Simulation summary

## C12H20Cl2CuN4O12 [P-1]
r²SCAN+rVV10 shifted to the HSE06 gap results
refractive index at 48° from [001] at a wavelength of 589 nm: 1.55
RI at 589 nm (vibration direction 36° from b): 1.68
refractive index at 589 nm in a direction 53° from the a axis: 1.70

## BaCaBiBr [R-3m]
r²SCAN+rVV10 shifted to the HSE06 gap results
ordinary refractive index at 589 nm: 2.82
refractive index along the c axis at 589 nm: 2.72

## C12H12AgNO3S [P21]
r²SCAN+rVV10 shifted to the HSE06 gap results
refractive index at 40° from [001] at a wavelength of 589 nm: 1.65
index of refraction along b at a wavelength of 589 nm: 1.83
refractive index at 589 nm in a direction 35° from the a axis: 1.91

## TlMgAlCl6 (thallium magnesium aluminum chloride) [P312]
r²SCAN+rVV10 shifted to the HSE06 gap results
ordinary refractive index at 589 nm: 1.79
refractive index along the c axis at 589 nm: 1.82